With G0W0@ωB97X-D3(BJ)//ωB97X-D3(BJ), we obtain for gaseous BH3(PH3) (name: trihydrido(phosphine)boron) (remark: not checked against measurements) a binding energy of occupied level 5 (counted from the highest, with levels of like energy grouped) of 22.7 eV.